Simulation summary

Mg4Ni3Ga2O10 (C2/m) by HSE06 hybrid DFT → enthalpy of formation -2.12 eV atom⁻¹